Calculated properties

* tetragonal GeScTa (P4/nmm, tetragonal): r2SCAN+rVV10, from the optical spectrum ħω_p (Drude) 3.76 eV
* ZrPd2Cu (Pmmn): r²SCAN modulus of rigidity (G) 58 GPa, Young's modulus (Y) 157 GPa